{"formula": "MnWN₂", "sg": "P6₃/mmc, no. 194", "xc": "r2SCAN", "modulus of elasticity in shear [GPa]": 137, "Young's modulus [GPa]": 353}
{"formula": "YbPdAl2", "sg": "Cmcm", "case": "no spin", "xc": "r2SCAN", "modulus of elasticity in shear [GPa]": 38, "Young's modulus [GPa]": 98}
{"formula": "TiTa₂V₃", "sg": "R3̄m, no. 166", "xc": "PBE", "modulus of elasticity in shear [GPa]": 38, "Young's modulus [GPa]": 107}
{"formula": "Ba₂Pb", "sg": "Fm3̄m, no. 225", "xc": "r2SCAN+rVV10", "modulus of elasticity in shear [GPa]": 10, "Young's modulus [GPa]": 25}